Calculations on a C atom (in C12H30HfN3; bonded to 2 H, N and C; one of 6 alike) of the adsorbed product of the step O-H* + Hf(NEt2)4 → O-Hf(NEt2)3* + HNEt2 on α-cristobalite SiO<sub>2</sub>(101) surface with 4.9 single silanol groups per nm² (adsorbate coverage of 0.61 per nm²) with HSE06 ΔSCF on r2SCAN+rVV10 geometries (remark: not checked against measurements; the product may have lower forms) yield a core-level C 1s binding-energy shift (relative to C bonded to 2 H, N and C in gaseous Hf(NEt2)4) of -0.08 eV.